Simulation summary

CrSi (P213); r2SCAN+rVV10; spin moment of Cr 1.98 μB
alpha-chromia; r2SCAN0; spin moment of Cr 2.44 μB [expt.: ordered moment 2.76 μB (corundum, for Cr)]
Cr₂₃C₆ (Fm3̄m); HSEsol; spin moment of Cr 3.50 μB
chromium(II) chloride (CrCl₂) (Pnnm); HSE; spin moment of Cr 3.44 μB [expt.: ordered moment 3.68 μB (for Cr, 4.2 K)]